Relaxed structures from a DFT study of N on O's site next to S on O's site in ZnO (P63mc)

They can include metastable forms, forms that only their symmetry keeps from distorting, and reference structures, such as a clean host or a free molecule. Many lattices were held, and may come from another functional. Learned potentials proposed many of the starting structures, and made any amorphous part.

A supercell with the defect (1 N, 34 O, 1 S and 36 Zn atoms, charge +2, net moment 1 μB), relaxed in r2SCAN:
72
Lattice="1.6177 -8.4059 -5.2115 -1.6177 8.4059 -5.2115 9.7063 0 -5.2115" pbc="T T T"
O 8.075 -0.902 -13.656
Zn 9.692 -1.829 -13.052
Zn 8.143 0.96 -13.036
O 8.067 -4.716 -11.09
O 6.463 -1.904 -11.074
O 9.67 -1.869 -11.072
O 8.188 0.949 -11.061
O 6.444 3.684 -11.084
O 4.955 0.881 -11.028
O 8.087 6.592 -11.036
Zn 3.299 1.813 -10.571
Zn 4.86 4.622 -10.497
Zn 9.67 -3.766 -10.446
Zn 4.854 -0.967 -10.399
Zn 1.576 -0.863 -10.378
Zn 8.074 -0.892 -10.432
Zn 6.551 1.85 -10.41
Zn 7.928 4.747 -10.4
Zn 6.691 -3.646 -10.343
O 3.326 1.821 -8.604
O 8.126 -6.547 -8.477
O 6.43 -3.78 -8.462
O 9.657 -3.702 -8.485
O 8.079 -0.941 -8.471
O 1.582 4.706 -8.517
O 4.858 4.682 -8.506
O 3.164 -3.707 -8.378
O 4.863 -0.973 -8.442
O 1.612 -0.854 -8.382
O 0.051 1.915 -8.419
O 6.506 1.861 -8.447
O 8.042 4.711 -8.433
Zn 3.234 3.716 -8.21
Zn 4.791 -4.693 -7.869
Zn 4.895 0.91 -7.871
Zn 1.704 1.015 -7.862
Zn 6.448 3.719 -7.857
Zn 1.533 -4.674 -7.808
Zn 8.09 -4.697 -7.825
Zn 6.481 -1.884 -7.833
Zn 9.668 -1.865 -7.78
Zn 3.228 -1.823 -7.811
Zn 8.112 0.92 -7.827
Zn -0.047 3.797 -7.823
Zn 1.624 6.542 -7.786
Zn 4.871 6.529 -7.844
Zn 6.613 -7.533 -7.744
N 1.883 1.807 -5.962
S 2.734 3.279 -5.959
O 4.837 -4.684 -5.879
O 6.554 -1.93 -5.875
O 5.008 0.766 -5.891
O 8.147 0.945 -5.858
O -0.202 3.857 -5.862
O 3.227 -7.444 -5.84
O 1.58 -4.659 -5.843
O 3.243 -1.84 -5.833
O 1.575 6.6 -5.821
Zn 3.218 -3.766 -5.297
Zn 1.635 -6.512 -5.186
Zn 4.958 -1.099 -5.207
Zn 8.087 -0.895 -5.205
Zn 6.537 1.832 -5.232
Zn 0.011 2.001 -5.226
Zn 1.585 -1.293 -5.091
Zn 1.287 4.84 -5.094
Zn 3.523 1.274 -4.893
O -0.001 1.889 -3.266
O 4.85 -0.956 -3.247
O 1.607 -0.922 -3.231
O 3.28 1.774 -3.096
Zn 1.552 0.937 -2.576

A supercell with the defect (1 N, 34 O, 1 S and 36 Zn atoms, charge +2, net moment 1 μB), relaxed in HSE06:
72
Lattice="1.6177 -8.4059 -5.2115 -1.6177 8.4059 -5.2115 9.7063 0 -5.2115" pbc="T T T"
O 8.077 -0.905 -13.654
Zn 9.692 -1.835 -13.053
Zn 8.143 0.958 -13.038
O 8.063 -4.715 -11.085
O 6.465 -1.891 -11.073
O 9.668 -1.876 -11.069
O 8.177 0.953 -11.061
O 6.445 3.688 -11.082
O 4.95 0.879 -11.027
O 8.084 6.588 -11.038
Zn 3.295 1.812 -10.579
Zn 4.868 4.632 -10.494
Zn 9.676 -3.774 -10.445
Zn 4.852 -0.966 -10.395
Zn 1.579 -0.87 -10.387
Zn 8.081 -0.885 -10.433
Zn 6.539 1.853 -10.409
Zn 7.936 4.743 -10.403
Zn 6.725 -3.614 -10.331
O 3.327 1.816 -8.616
O 8.122 -6.548 -8.475
O 6.439 -3.775 -8.461
O 9.662 -3.705 -8.484
O 8.081 -0.94 -8.471
O 1.589 4.702 -8.514
O 4.866 4.683 -8.502
O 3.173 -3.708 -8.37
O 4.863 -0.974 -8.438
O 1.612 -0.869 -8.391
O 0.044 1.912 -8.429
O 6.503 1.862 -8.445
O 8.05 4.704 -8.434
Zn 3.246 3.707 -8.236
Zn 4.804 -4.683 -7.858
Zn 4.892 0.911 -7.874
Zn 1.702 1.008 -7.894
Zn 6.453 3.72 -7.855
Zn 1.542 -4.674 -7.804
Zn 8.096 -4.701 -7.823
Zn 6.483 -1.878 -7.827
Zn 9.669 -1.867 -7.783
Zn 3.228 -1.822 -7.806
Zn 8.108 0.921 -7.826
Zn -0.039 3.79 -7.828
Zn 1.629 6.537 -7.788
Zn 4.87 6.53 -7.845
Zn 6.612 -7.535 -7.739
N 1.86 1.803 -5.98
S 2.687 3.249 -5.988
O 4.844 -4.679 -5.868
O 6.547 -1.921 -5.87
O 4.99 0.778 -5.886
O 8.139 0.943 -5.857
O -0.191 3.855 -5.863
O 3.225 -7.45 -5.842
O 1.586 -4.66 -5.842
O 3.239 -1.84 -5.829
O 1.581 6.589 -5.821
Zn 3.22 -3.766 -5.292
Zn 1.631 -6.516 -5.193
Zn 4.95 -1.088 -5.209
Zn 8.09 -0.897 -5.204
Zn 6.533 1.831 -5.23
Zn -0.013 2.006 -5.212
Zn 1.581 -1.306 -5.088
Zn 1.282 4.843 -5.074
Zn 3.53 1.308 -4.879
O 0 1.886 -3.256
O 4.85 -0.953 -3.247
O 1.611 -0.925 -3.232
O 3.28 1.782 -3.088
Zn 1.554 0.933 -2.577

A supercell with the defect (1 N, 34 O, 1 S and 36 Zn atoms, charge +2, net moment 1 μB), relaxed in PBEsol:
72
Lattice="1.6177 -8.4059 -5.2115 -1.6177 8.4059 -5.2115 9.7063 0 -5.2115" pbc="T T T"
O 8.076 -0.903 -13.655
Zn 9.695 -1.828 -13.051
Zn 8.142 0.96 -13.032
O 8.069 -4.715 -11.092
O 6.465 -1.899 -11.074
O 9.673 -1.869 -11.071
O 8.189 0.951 -11.057
O 6.444 3.687 -11.083
O 4.951 0.886 -11.033
O 8.084 6.593 -11.034
Zn 3.296 1.815 -10.566
Zn 4.857 4.625 -10.501
Zn 9.674 -3.766 -10.442
Zn 4.855 -0.961 -10.4
Zn 1.576 -0.863 -10.378
Zn 8.078 -0.891 -10.429
Zn 6.549 1.85 -10.413
Zn 7.93 4.747 -10.398
Zn 6.701 -3.64 -10.34
O 3.325 1.822 -8.602
O 8.125 -6.547 -8.473
O 6.433 -3.777 -8.461
O 9.661 -3.705 -8.482
O 8.078 -0.94 -8.469
O 1.588 4.698 -8.511
O 4.864 4.683 -8.511
O 3.164 -3.706 -8.381
O 4.861 -0.971 -8.444
O 1.613 -0.849 -8.384
O 0.048 1.91 -8.424
O 6.503 1.862 -8.449
O 8.047 4.712 -8.432
Zn 3.248 3.715 -8.195
Zn 4.793 -4.693 -7.881
Zn 4.894 0.911 -7.87
Zn 6.453 3.719 -7.858
Zn 6.602 -7.531 -7.752
Zn 1.537 -4.675 -7.806
Zn 8.091 -4.697 -7.823
Zn 6.479 -1.881 -7.83
Zn 9.665 -1.868 -7.777
Zn 3.227 -1.822 -7.813
Zn 8.109 0.923 -7.826
Zn 1.704 1.016 -7.843
Zn -0.043 3.789 -7.822
Zn 1.625 6.536 -7.782
Zn 4.873 6.53 -7.843
N 1.873 1.809 -5.975
S 2.725 3.291 -5.972
O 4.839 -4.686 -5.891
O 6.547 -1.924 -5.873
O 5.004 0.773 -5.89
O 8.141 0.946 -5.857
O -0.201 3.855 -5.863
O 3.228 -7.446 -5.846
O 1.583 -4.663 -5.84
O 3.247 -1.85 -5.835
O 1.576 6.602 -5.819
Zn 3.224 -3.775 -5.292
Zn 1.635 -6.518 -5.188
Zn 4.951 -1.091 -5.201
Zn 8.084 -0.895 -5.203
Zn 6.533 1.834 -5.225
Zn 0.021 1.997 -5.226
Zn 1.592 -1.31 -5.082
Zn 1.288 4.841 -5.096
Zn 3.498 1.277 -4.915
O -0.003 1.888 -3.265
O 4.849 -0.959 -3.242
O 1.608 -0.931 -3.223
O 3.274 1.776 -3.11
Zn 1.552 0.933 -2.582

A supercell with the defect (1 N, 34 O, 1 S and 36 Zn atoms, charge +2, net moment 1 μB), relaxed in RPBE:
72
Lattice="1.6177 -8.4059 -5.2115 -1.6177 8.4059 -5.2115 9.7063 0 -5.2115" pbc="T T T"
O 8.059 -0.908 -13.664
Zn 9.686 -1.826 -13.064
Zn 8.149 0.953 -13.038
O 8.064 -4.72 -11.095
O 6.434 -1.99 -11.066
O 9.671 -1.841 -11.086
O 8.209 0.908 -11.06
O 6.437 3.664 -11.092
O 4.97 0.872 -10.996
O 8.108 6.593 -11.039
Zn 9.642 -3.734 -10.455
Zn 3.321 1.822 -10.539
Zn 4.851 4.6 -10.492
Zn 6.53 -3.813 -10.392
Zn 4.863 -0.991 -10.395
Zn 8.027 -0.95 -10.441
Zn 1.576 -0.844 -10.352
Zn 6.585 1.836 -10.406
Zn 7.912 4.745 -10.416
O 8.145 -6.54 -8.474
O 6.414 -3.793 -8.469
O 9.65 -3.683 -8.491
O 8.077 -0.939 -8.478
O 3.324 1.842 -8.55
O 1.548 4.74 -8.534
O 4.837 4.669 -8.495
O 3.167 -3.706 -8.409
O 4.868 -0.966 -8.437
O 1.61 -0.83 -8.352
O 0.052 1.923 -8.41
O 6.519 1.861 -8.444
O 8.034 4.716 -8.447
Zn 3.179 3.752 -8.193
Zn 4.782 -4.705 -7.87
Zn 6.487 -1.906 -7.855
Zn 6.442 3.72 -7.856
Zn 1.525 -4.674 -7.833
Zn 8.082 -4.682 -7.842
Zn 3.233 -1.823 -7.822
Zn 9.681 -1.845 -7.79
Zn 4.908 0.916 -7.849
Zn 8.133 0.92 -7.839
Zn 1.695 1.038 -7.821
Zn -0.059 3.811 -7.831
Zn 4.862 6.52 -7.833
Zn 1.611 6.572 -7.796
Zn 6.643 -7.526 -7.722
O 4.81 -4.678 -5.868
O 1.559 -4.641 -5.864
O 6.581 -1.955 -5.889
O 5.038 0.762 -5.878
O 8.174 0.946 -5.869
N 1.968 1.806 -5.898
S 2.794 3.314 -5.91
O -0.214 3.826 -5.869
O 3.239 -7.423 -5.808
O 3.245 -1.799 -5.842
O 1.565 6.618 -5.828
Zn 3.189 -3.729 -5.317
Zn 0.042 1.963 -5.266
Zn 1.639 -6.483 -5.178
Zn 4.992 -1.116 -5.214
Zn 8.094 -0.894 -5.217
Zn 6.557 1.834 -5.231
Zn 1.578 -1.198 -5.127
Zn 1.266 4.846 -5.134
Zn 3.51 1.159 -4.851
O 0.023 1.888 -3.299
O 1.605 -0.883 -3.246
O 4.851 -0.946 -3.25
O 3.307 1.769 -3.057
Zn 1.565 0.961 -2.546
